Simulation summary

With r²SCAN+rVV10, we obtain for the rubidium indium aluminum selenide Rb$_2$InAlSe$_4$ in Fddd a number of electrons in occupied 4p states per Rb atom of 6.0, a centre of gravity of the occupied Rb 4p states with respect to the top of the valence band of -10.78 eV, a number of electrons in occupied 5s states per In atom of 1.0, a centre of gravity of the occupied In 5s states with respect to the top of the valence band of -5.86 eV, a number of electrons in occupied 5p states per In atom of 1.7 and a number of electrons in occupied 3p states per Al atom of 1.7.
With r2SCAN, we obtain for the lithium magnesium aluminum fluoride LiMgAlF$_6$ in P321 a number of electrons in occupied 3p states per Al atom of 0.5, a centre of gravity of the occupied Al 3p states with respect to the top of the valence band of -2.93 eV, a number of electrons in occupied 2p states per F atom of 5.8 and a centre of gravity of the occupied F 2p states with respect to the top of the valence band of -1.58 eV.
With r2SCAN, we obtain for the titanium vanadium aluminum carbide Ti$_3$VAl$_2$C$_2$ in P3m1 a number of electrons in occupied 2p states per C atom of 3.3 and a band center ε_2p − E$_F$ of occupied C states of -3.70 eV.
With r2SCAN, we obtain for the Zr-In-Ga compound Zr$_4$InGa in P4/mcc a number of electrons in occupied 4d states per Zr atom of 3.0, a band center ε_4d − E$_F$ of occupied Zr states of -1.01 eV, a number of electrons in occupied 5s states per In atom of 1.1, a band center ε_5s − E$_F$ of occupied In states of -5.92 eV, a number of electrons in occupied 5p states per In atom of 2.5 and a band center ε_5p − E$_F$ of occupied In states of -2.11 eV.
Calculations on the Sr-Mg-In compound Sr$_2$MgIn in P4/mmm with r2SCAN yield a number of electrons in occupied 5s states per In atom of 1.7, a band center ε_5s − E$_F$ of occupied In states of -4.96 eV, a number of electrons in occupied 5p states per In atom of 3.3 and a band center ε_5p − E$_F$ of occupied In states of -0.96 eV.
With r2SCAN, we obtain for the gadolinium tin oxide Gd$_8$Sn$_3$O$_8$ in C2/m a number of electrons in occupied 5d states per Gd atom of 1.4, a band center ε_5d − E$_F$ of occupied Gd states of -4.55 eV, a number of electrons in occupied 4f states per Gd atom of 7.1, a band center ε_4f − E$_F$ of occupied Gd states of -5.41 eV, a number of electrons in occupied 5s states per Sn atom of 1.5 and a band center ε_5s − E$_F$ of occupied Sn states of -7.08 eV.
Calculations on the strontium lanthanum palladium germanide SrLaPd$_5$Ge$_2$ in P4/mmm with r2SCAN yield a number of electrons in occupied 5d states per La atom of 1.9, a band center ε_5d − E$_F$ of occupied La states of -2.80 eV, a number of electrons in occupied 4f states per La atom of 0.2, a band center ε_4f − E$_F$ of occupied La states of -2.16 eV, a number of electrons in occupied 4d states per Pd atom of 9.4 and a band center ε_4d − E$_F$ of occupied Pd states of -2.97 eV.
Calculations on the Ag-Zn-Al compound AgZnAl in P3m1 with r2SCAN yield a number of electrons in occupied 4d states per Ag atom of 9.8, a band center ε_4d − E$_F$ of occupied Ag states of -5.58 eV, a number of electrons in occupied 3d states per Zn atom of 10, a band center ε_3d − E$_F$ of occupied Zn states of -7.83 eV, a number of electrons in occupied 3p states per Al atom of 2.6 and a band center ε_3p − E$_F$ of occupied Al states of -4.21 eV.
Calculations on GaAlSe3 in Cc with r²SCAN+rVV10 yield a number of electrons in occupied 4s states per Ga atom of 1.0, a centre of gravity of the occupied Ga 4s states with respect to the top of the valence band of -7.22 eV, a number of electrons in occupied 4p states per Ga atom of 1.7, a number of electrons in occupied 3p states per Al atom of 1.7, a number of electrons in occupied 4p states per Se atom of 4.5 and a centre of gravity of the occupied Se 4p states with respect to the top of the valence band of -2.62 eV.
Calculations on the cesium sodium uranium chloride CsNaUCl$_6$ in P-31c with r²SCAN+U yield a number of electrons in occupied 5p states per Cs atom of 6.0, a centre of gravity of the occupied Cs 5p states with respect to the top of the valence band of -7.08 eV, a number of electrons in occupied 6d states per U atom of 2.1, a number of electrons in occupied 5f states per U atom of 2.7, a centre of gravity of the occupied U 5f states with respect to the top of the valence band of -0.76 eV and a number of electrons in occupied 3p states per Cl atom of 5.5.
With r2SCAN, we obtain for the barium lanthanum silicide BaLaSi$_2$ in Cmcm a number of electrons in occupied 5p states per Ba atom of 5.9, a band center ε_5p − E$_F$ of occupied Ba states of -14.07 eV, a number of electrons in occupied 5d states per La atom of 2.4, a band center ε_5d − E$_F$ of occupied La states of -2.10 eV, a number of electrons in occupied 4f states per La atom of 0.1 and a band center ε_4f − E$_F$ of occupied La states of -1.86 eV.
Calculations on RaSrMgWO$_6$ in F-43m with r2SCAN yield a number of electrons in occupied 5d states per W atom of 3.1, a centre of gravity of the occupied W 5d states with respect to the top of the valence band of -3.98 eV, a number of electrons in occupied 2p states per O atom of 5.1 and a centre of gravity of the occupied O 2p states with respect to the top of the valence band of -1.99 eV.
Calculations on the rubidium lithium niobium telluride Rb$_2$LiNbTe$_4$ in Fddd with r²SCAN+rVV10 yield a number of electrons in occupied 5p states per Te atom of 4.7 and a centre of gravity of the occupied Te 5p states with respect to the top of the valence band of -1.81 eV.
With r2SCAN, we obtain for NbVRh in Imma a number of electrons in occupied 4d states per Nb atom of 4.2, a band center ε_4d − E$_F$ of occupied Nb states of -2.11 eV, a number of electrons in occupied 3d states per V atom of 3.9, a band center ε_3d − E$_F$ of occupied V states of -1.97 eV, a number of electrons in occupied 4d states per Rh atom of 8.2 and a band center ε_4d − E$_F$ of occupied Rh states of -3.62 eV.
Calculations on the lanthanum yttrium carbide LaY$_2$C$_6$ in C2/m with r2SCAN yield a number of electrons in occupied 2p states per C atom of 3.0 and a band center ε_2p − E$_F$ of occupied C states of -4.86 eV.
Calculations on CsNaOs2O8 in P-3m1 with r2SCAN yield a number of electrons in occupied 5p states per Cs atom of 6.0, a centre of gravity of the occupied Cs 5p states with respect to the top of the valence band of -8.43 eV, a number of electrons in occupied 5d states per Os atom of 4.8, a centre of gravity of the occupied Os 5d states with respect to the top of the valence band of -7.51 eV, a number of electrons in occupied 2p states per O atom of 4.7 and a centre of gravity of the occupied O 2p states with respect to the top of the valence band of -5.04 eV.